First-principles data

Within the Boltzmann equation for a metal (on r²SCAN's electron-phonon coupling, with PBEsol's spin-orbit correction), Ti2TlC MAX phase (spin-orbit: if heavy) is found to have a ρ_ph(300 K) from r2SCAN with any SOC correction of 13.53 uOhm cm, a ρ_el-ph (T = 300 K, lowest-resistivity direction) of 9.80 uOhm cm, a resistivity anisotropy ρ_max/ρ_min of 5.77, an electron mean free path λ at room temperature (r2SCAN, with any SOC correction) of 16.7 nm, a τ_Drude (300 K, r2SCAN, SOC-corrected where applicable) of 30.2 fs and an electrical resistivity of a square nanowire 8 nm wide at room temperature (r2SCAN, with any SOC correction) of 21.3 uOhm cm.
α-germanium monosulfide was studied in hybrid DFT (HSE06), where its assured valence-band density of states effective mass at the HSE06 level equals 1.17 mₑ, its smallest in-plane principal hole effective mass (HSE06) equals 1.38 mₑ and its HSE06 in-plane m*_h,max/m*_h,min equals 1.3.
ScZr2N3 (space group P4/nmm) was studied in DFT (r2SCAN), where its mean atomic volume equals 11.8 A^3/atom.
Within linear response in r²SCAN, CaRh2As2 (space group No. 139) (spin-orbit: if heavy) is found to have a λ_ep (r2SCAN, with any SOC correction) of 0.76.
WNiB2 (space group Pnma) was studied in DFT (r2SCAN), where its mean atomic volume equals 9.1 A^3/atom.
ordered Ge0.5Si0.5As (space group No. 160) was studied in hybrid DFT (HSE06), where its valence band complexity factor N_v*K* from HSE06 equals 1.8, its minimum effective mass of holes over all directions at the HSE06 level equals 0.11 mₑ, its maximum effective mass of holes over all directions with the HSE06 hybrid functional equals 0.76 mₑ, its minimum vertical separation between the two highest valence bands near the VBM (HSE06) equals 0.79 eV, its assured N_v*K* for holes (HSE06) equals 1.8 and its assured valence-band density of states effective mass at the HSE06 level equals 0.39 mₑ.
BeB2O4 (space group No. 9) was studied in DFT (r2SCAN), where its mass per unit volume equals 3.17 g/cm³, its E_hull (compound itself excluded from the hull) equals 28 meV/atom and its cohesive energy equals 6.61 eV atom⁻¹.
Within AMSET without the carriers' screening of phonons (r²SCAN's bands fitted to HSE06's, with spin-orbit coupling), Y4Rh3PtSbTe3 (space group No. 160) (temperature: 600, bands: hse06, carriers: holes, doping: 19) is found to have a p-type carrier mobility at 600 K computed with AMSET of 305 cm²/(V s), a hole drift mobility along the second-best axis at T = 600 K from AMSET of 332 cm²/(V s), a Fröhlich scattering fraction for holes in the impurity-free crystal at 600 K of 95 %, a 1/τ_POP (holes, pure crystal, 600 K) of 22.2 per ps, a hole mobility at p = 10¹⁹ cm⁻³ and 600 K (AMSET) of 212 cm²/(V s) and a hole conductivity σ_p from AMSET (10¹⁹ holes/cm³, 600 K) of 340 S/cm.
Within DFT (r2SCAN), Be3V2O8 (beryllium orthovanadate) (space group No. 146) is found to have a computed direct band gap of 3.55 eV.
InGaSe3 (space group No. 156) (bands: hse06, direction: fastest, kelvin: 300, field: 100, length: 50) was studied in ensemble Monte Carlo (on r²SCAN's valleys corrected by HSE06), where its mean electron velocity over the first 50 nm of travel (E = 100 kV/cm) equals 3.32 10⁷ cm/s and its electron mobility parallel to the electric field (Monte Carlo) equals 950 cm²/(V s).
Within r²SCAN+rVV10, rock-salt thulium nitride (remark: 4f moments left out) is found to have a total magnetic moment per atom of 0.00 μB per atom.
As measured, La2PdO4 (I4/mmm) has a density of 7.177 g/cm³ (powder, X-ray). Within DFT (r2SCAN), La2PdO4 (space group No. 64) (nonmagnetic calculation) is found to have a mass per unit volume of 7.05 g/cm³ and a cohesive energy of 6.17 eV atom⁻¹.
Within r²SCAN0, Rb4Re2O9 (space group No. 1) is found to have a total magnetic moment per atom of 0.00 μB per atom.
AlZr3N2 (space group No. 194) was studied in DFT (r2SCAN), where its shear elastic modulus equals 123 GPa and its Young's modulus E equals 300 GPa.
NaNbO2 (space group No. 194) was studied in hybrid DFT (HSE06), where its computed direct band gap equals 2.41 eV and its computed band gap with SOC equals 2.26 eV.
Ga3N2O2F11 (space group No. 12) was studied in BSE on r²SCAN, where its N K-edge linear dichroism equals 25.94 Mb and its Bethe-Salpeter exciton binding energy E_b of the first N 1s absorption peak equals 7.5 eV.
the (31-2) Fr2SiO3 surface (space group No. 12) was studied in DFT (PBEsol) (remark: perhaps lowered by a distortion), where its surface formation energy equals 0.26 J/m².
Within r²SCAN+U, Mg8Ni3O12 (space group No. 151) (temperature: 300) is found to have a four-phonon scattering fraction for heat-carrying modes at room temperature from the Boltzmann transport equation with r2SCAN+U of 6.8 % and a r2SCAN+U BTE phonon MFP at 50% thermal conductivity accumulation at room temperature of 20.4 nm.
BaSr2SnS4 (space group No. 8) was studied in r²SCAN+rVV10, where its bulk modulus K equals 43 GPa.
Within revTPSS, MgTcC2 (space group No. 166) is found to have a computed E_gap of 0.00 eV.
ScHfCo4 (space group No. 216) was studied in DFT (r2SCAN), where its total magnetic moment per atom equals 0.69 μB per atom.
Within hybrid DFT (HSE06), Mg2In4Se3S5 (space group No. 8) is found to have a computed E_gap of 2.15 eV.
Within DFT (r2SCAN), the (111) surface of AgAuZn2 (space group Fm-3m) is found to have an electron work function of 4.22 eV.
Within r²SCAN+U, PbCu6O8 (space group Fm-3m) (temperature: 300, grain: 50) is found to have a four-phonon scattering fraction for heat-carrying modes at room temperature from the Boltzmann transport equation with r2SCAN+U of 4.0 %, a r2SCAN+U BTE phonon MFP at 50% thermal conductivity accumulation at room temperature of 110.3 nm and a ratio of polycrystalline (50 nm grains) to single-crystal lattice thermal conductivity at room temperature in r2SCAN+U of 37 %.